B-substituted GaN in the layered hexagonal phase, kept flat, with B at 4.17% cation-site occupancy, Ga₄₆B₂N₄₈ SQS supercell, one configuration, coherent with wurtzite (0001) at -1% biaxial strain; HSE06 on r2SCAN+rVV10 geometries (remark: not checked against measurements); energy of the highest occupied state measured from the wurtzite film's, with the anions as the common reference: -0.12 eV; energy of the lowest unoccupied state measured from the wurtzite film's, with the anions as the common reference: 0.04 eV